When GaHf$_{2}$TaO$_{8}$ (gallium hafnium tantalum oxide) (space group I$\bar{4}$2m) is calculated with PBEsol, the total magnetic moment per atom is 0.00 μ_B/atom.